First-principles data

| formula | space group | case | functional | remark | r<sub>min</sub>(Cl–Zn), charge state q = +1 [Å] |
|---|---|---|---|---|---|
| ordered ZnSe<sub>0.25</sub>S<sub>0.75</sub> | P-43m | interstitial Cl atom, alloy with an ordered atomic arrangement | hybrid DFT (HSE06) | the guest may have taken a host atom's site | 2.37 |